{"compound": "(100)-oriented In₂Sc₂YN₅ surface", "space_group": "C2/m", "system": "9.4 Å film", "method": "PBEsol", "surface energy [J/m²]": 2.27}
{"compound": "SnSeS", "space_group": "Imma", "system": "(110) surface, 5.3 Å film", "method": "LDA", "remark": "doubtful: it includes the strain energy of another functional's geometry", "surface energy [J/m²]": 0.44}
{"compound": "(110)-oriented CuAuPtRu surface", "space_group": "Pmm2", "system": "4.5 Å film", "method": "PBE", "surface energy [J/m²]": 1.37}
{"compound": "(001)-oriented NbWSi₄ surface", "space_group": "I4₁/amd", "system": "8.0 Å film", "method": "PBEsol", "surface energy [J/m²]": 2.38}
{"compound": "(110)-oriented elemental lithium surface", "space_group": "Fm-3m", "system": "10.7 Å film", "method": "MACE-MPA-0 (machine-learned potential)", "surface energy [J/m²]": 0.48}
{"compound": "cristobalite-type BAsO4", "space_group": "I-4", "system": "(100) surface, 4.5 Å film", "method": "PBE+D3", "surface energy [J/m²]": 1.30}
{"compound": "antifluorite Mg2Sn", "space_group": "Fm-3m", "system": "(110) surface, 11.9 Å film", "method": "r2SCAN", "remark": "doubtful: it includes the strain energy of another functional's geometry", "surface energy [J/m²]": 0.69}
{"compound": "(010)-oriented Mo₅Nb surface", "space_group": "Cmmm", "system": "6.7 Å film", "method": "LDA", "surface energy [J/m²]": 3.36}
{"compound": "(110)-oriented D03 triiron silicide surface", "system": "4.0 Å film", "method": "r2SCAN", "remark": "doubtful: it includes the strain energy of another functional's geometry", "surface energy [J/m²]": 2.17}
{"compound": "(010)-oriented palladium diselenide surface", "space_group": "Pa-3", "system": "6.3 Å film", "method": "PBE", "surface energy [J/m²]": 0.18}
{"compound": "HfTiO4", "space_group": "C2/m", "system": "(100) surface, 15.1 Å film", "method": "PBEsol", "surface energy [J/m²]": 1.05}
{"compound": "(100)-oriented NbTiO₄ surface", "space_group": "Cmmm", "system": "9.9 Å film", "method": "LDA", "surface energy [J/m²]": 1.17}
{"compound": "CaCd2Sb2", "space_group": "P-3m1", "system": "(10-11) surface, 7.1 Å film", "method": "PBE+D3(BJ)", "remark": "doubtful: it includes the strain energy of another functional's geometry", "surface energy [J/m²]": 0.75}
{"compound": "(11-20)-oriented NiCoGeSi₃ surface", "space_group": "R3m", "system": "5.7 Å film", "method": "r2SCAN", "surface energy [J/m²]": 1.56}
{"compound": "(100)-oriented Ag₂Ni₅ surface", "space_group": "C2/m", "system": "15.3 Å film", "method": "PBE", "surface energy [J/m²]": 1.57}
{"compound": "Sc2AlN3", "space_group": "I4/mmm", "system": "(001) surface, 13.1 Å film", "method": "PBE", "surface energy [J/m²]": 0.89}